Calculated properties

[SevenNet-l3i5 (machine-learned potential)] Fe4CoGa5 (space group P4/mmm), (001) plane strained biaxially by +1%: cell volume per atom = 12.3 Å^3/atom
[PBEsol] HfZrO4 (space group I41/amd): heat of formation = -3.57 eV atom⁻¹
[PET-OMat-S (machine-learned potential)] Cu2ZnGeS4 (space group Ama2): cell volume per atom = 19.4 Å^3/atom
[HSE06] Ba2In3GaO8 (space group P3): density = 5.229 g/cm^3, nearest-neighbor distance averaged over all atoms = 2.075 Å, a = 5.653 Å, length of lattice vector c = 9.371 Å, mean In-site bond distance (CN = 4) = 2.027 Å
[HSE06] MgBeZn4S6 (space group Cm), -2% uniaxial strain parallel to [100]: maximum first-shell S–neighbour separation r_max = 2.440 Å, strain averaged over the two transverse directions = 0.589 %
[r2SCANh] Li5AgO4 (space group C2/m): strong-absorption onset (α = 10 μm⁻¹) = 3.151 eV, reflectance R at λ = 589 nm = 14.14 %, refractive index at 589 nm = 2.205, extinction coefficient at 589 nm = 0.000, refractive index at 193 nm = 1.681, extinction coefficient at 193 nm = 0.506
[r2SCAN] Ba2IrO6 (space group Fm-3m), (110) plane strained biaxially by +1.5% (remark: doubtful): shortest bond length from O to its first coordination sphere = 1.864 Å
[WC] ScHf4Fe5 (space group P4/mmm): heat of formation = -0.33 eV atom⁻¹
[PBEsol] ScTi2Cr3 (space group P4/mmm) (remark: doubtful): a = 3.088 Å, length of lattice vector c = 9.427 Å, density = 5.480 g/cm^3, nearest-neighbor distance averaged over all atoms = 2.657 Å, shortest bond length from Cr to its first coordination sphere = 2.606 Å, maximum first-shell Cr–neighbour separation r_max = 3.088 Å
[GFN1-xTB (tight binding)] Al5P2As3 (space group I-4m2): cell volume per atom = 21.5 Å^3/atom
[PBEsol+DMFT] Zn7CuO8 (space group P4/mmm), +1% biaxial strain in the (110) plane: largest screened d-shell local moment in the paramagnetic phase = 0.926 μ_B, largest equal-time local magnetic moment of any d shell = 0.964 μ_B
[vdW-DF-cx] CoPtCu5 (space group Cm), (001) plane strained biaxially by +1%: net spin moment = 0.23 μB/atom
[PET-MAD-S 1.6 (machine-learned potential)] Ga4SbBi3 (space group R3m): bulk modulus K = 44 GPa
[MACE-MPA-0 (machine-learned potential)] TaNiSi3 (space group P2/m) (remark: doubtful: it relaxed to a cell whose proportions differ from the given one's by over 8%): cell volume per atom = 14.2 Å^3/atom
[PBEsol] HfZrTi2V2Ru2 (space group P-4m2): cell volume per atom = 15.8 Å^3/atom
[r2SCAN] Cu2Co2TeO6 (space group C2/m): cell volume per atom = 11.2 Å^3/atom